Simulation summary

N11Si6Y3 (#100) by QSGW with the vertex => Eg (QSGW with vertex corrections) 5.50 eV, minimum direct band gap from QSGW with vertex corrections 5.62 eV
CuKSe3Zr (#63) by r2SCAN meta-GGA => ion-clamped dielectric constant (r²SCAN) 8.79
garnet-type Ca3Ge3O12V2 by r2SCAN meta-GGA => mean atomic volume 11.7 Å^3/atom
LiP (P21/c), (100) surface by r2SCAN meta-GGA => E_surf 0.29 J m-2